First-principles data

| Crystal | Space group | Functional | Formation energy [eV atom⁻¹] |
|---|---|---|---|
| InGa<sub>2</sub>AlSb<sub>4</sub> | P-42m, #111 | DFT-r2SCAN | -0.22 |
| LuNiC<sub>2</sub> | P4/nmm, #129 | r²SCAN+rVV10 | -0.42 |